formula; space group; method; remark; mixing enthalpy with respect to P3̄m1 Fe₂Co and P3̄m1 Fe₂Mn [meV atom⁻¹]
Fe₆MnCo₂; R3̄; LDA; doubtful: it includes the strain energy of another functional's geometry; 12.05